Simulation summary

1. tetragonal HfSeTe (I-4m2), As atom occupying a Se lattice site, on 1 of 8 sublattice sites: DFT-HSE06 (remark: doubtful: the cell isn't fully relaxed) computed E_LUMO − E_HOMO 0.000 eV
2. monoclinic Cu4AuSi (C2/m), neutral vacant Si site, pure-element reservoirs, 24-atom supercell: DFT-r2SCAN (remark: doubtful) energy of formation 0.19 eV